Computed values

crystal & system & theory & remark & Ge 3d5/2 binding energy (referenced to the vacuum level of the adsorbate-free surface, calibrated to one measured line) [eV] & Ge 3d5/2 core-level shift with respect to the substrate line [eV] & initial-state contribution to the Ge 3d5/2 core-level shift relative to the substrate peak [eV] & Ge 3d5/2 final-state shift vs. the substrate line [eV] \\
\hline
clean Ge(100)-p(2×2) surface with asymmetric dimers & surface Ge atom (bonded to 3 Ge, and to O of the adsorbate; 3.2 Å below the adsorbate-free surface's top heavy atom) beside reacted O3 (split into O (on Ge) and O2 (on Ge)), areal coverage of 0.78 per square nanometer & r²SCAN ΔSCF on r²SCAN+rVV10 geometries & a 3p hole stands in for the 3d one; other products may be lower & 34.40 & 0.60 & 0.47 & 0.13 \\